Crystal; Space group; Method; Product of resistivity and electron mean free path along the least favourable axis [×10⁻¹⁶ Ω m²]
Ti6GaN; R-3, No. 148; r2SCAN meta-GGA; 28.1